DFT results

Mg2Co2Si [P4/mbm, tetragonal] | PBEsol+DMFT | calculated VBM–CBM gap: 0.00 eV
SiBi4Te7 [P-3m1, trigonal], at 8 GPa | rev-vdW-DF2 | calculated VBM–CBM gap: 0.00 eV
Ru2P2SeS [P-1, triclinic], P-1 site ordering, fraction of unlike pairs = 57% | HSE06 | calculated VBM–CBM gap: 1.09 eV
tetragonal calcium titanium oxide perovskite, under uniaxial strain of +2.4% in the [100] direction | HSE06 | calculated VBM–CBM gap: 3.72 eV [measured: unstrained CaTiO3 (Pnma): band gap = 3.5 eV (powder)]
Ti4TaAl5 [P4/mmm, tetragonal] | r2SCAN+rVV10 | calculated VBM–CBM gap: 0.00 eV
OsRuFe2P4 [Pm, monoclinic] | HSEsol | calculated VBM–CBM gap: 0.00 eV
MgCd4Zn3S8 [P3m1, trigonal], under uniaxial strain of +1.6% in the [0001] direction | DD-r2SCANH | calculated VBM–CBM gap: 2.71 eV
YLuAl2O6 [P-3m1], -1% uniaxial strain along [1-100] | HSE06 | calculated VBM–CBM gap: 5.34 eV
Mg3CdHf4Ni6 [Pm, monoclinic], at the lattice parameters of Mg3CdHf4Pt6 | r²SCAN | calculated VBM–CBM gap: 0.00 eV
ruthenium metal (Ru) [Fm-3m, cubic] | HSE12s | calculated VBM–CBM gap: 0.00 eV [measured: Ru (hexagonal, P63/mmc): band gap = 0 eV (a metal, no gap)]
Sn5C4O [Immm, orthorhombic], +3% biaxial (001) strain at constant perpendicular cell length | r²SCAN | calculated VBM–CBM gap: 0.00 eV
NaGeBiTe3 [P3m1, trigonal], under uniaxial strain of +2% in the [0001] direction | DD-r2SCANH | calculated VBM–CBM gap: 1.41 eV